First-principles data

SrCuZnGa (space group R3m); r²SCAN; field gradient Vzz (Sr) -6.01 ×10²¹ V/m²; field gradient's asymmetry (Sr) 0.00; quadrupole coupling size (Sr) 44.3 MHz; highest NQR line (Sr) 7.39 MHz; field gradient Vzz (Cu) 5.99 ×10²¹ V/m²; field gradient's asymmetry (Cu) 0.00
orthorhombic MnY2Ge3 (space group Pmm2); r²SCAN; field gradient Vzz (Mn) 3.86 ×10²¹ V/m²; field gradient's asymmetry (Mn) 0.17; quadrupole coupling size (Mn) 30.8 MHz; highest NQR line (Mn) 9.20 MHz
triclinic C8H10Cl3PTi (space group P-1); r²SCAN+rVV10; field gradient Vzz (Ti) 1.32 ×10²¹ V/m²; field gradient's asymmetry (Ti) 0.69; quadrupole coupling size (Ti) 7.91 MHz; highest NQR line (Ti) 1.61 MHz; field gradient Vzz (P) -10.1 ×10²¹ V/m²; field gradient's asymmetry (P) 0.16
trigonal ZnCuF6 (space group P-31c); r²SCAN; field gradient Vzz (Cu) -0.09 ×10²¹ V/m²; field gradient's asymmetry (Cu) 0.00; quadrupole coupling size (Cu) 0.470 MHz; highest NQR line (Cu) 0.235 MHz; field gradient Vzz (Zn) -1.81 ×10²¹ V/m²; field gradient's asymmetry (Zn) 0.00
triclinic VSrO3 (space group P-1); r²SCAN+U; field gradient Vzz (Sr) 8.35 ×10²¹ V/m²; field gradient's asymmetry (Sr) 0.38; quadrupole coupling size (Sr) 61.6 MHz; highest NQR line (Sr) 10.1 MHz; field gradient Vzz (V) 5.00 ×10²¹ V/m²; field gradient's asymmetry (V) 0.34
trigonal HfLaSbO6 (space group P-31c); r²SCAN; field gradient Vzz (La) -3.64 ×10²¹ V/m²; field gradient's asymmetry (La) 0.00; quadrupole coupling size (La) 18.1 MHz; highest NQR line (La) 3.88 MHz; field gradient Vzz (Hf) 15.5 ×10²¹ V/m²; field gradient's asymmetry (Hf) 0.00
Rh2PtZn3 (space group P4/mmm); r²SCAN; field gradient Vzz (Rh) 0.85 ×10²¹ V/m²; field gradient's asymmetry (Rh) 0.00
tetragonal Ni3MgLa2Ge4 (space group P-4m2); r²SCAN; field gradient Vzz (La) 5.99 ×10²¹ V/m²; field gradient's asymmetry (La) 0.15; quadrupole coupling size (La) 29.8 MHz; highest NQR line (La) 6.38 MHz; field gradient Vzz (Mg) -0.49 ×10²¹ V/m²; field gradient's asymmetry (Mg) 0.00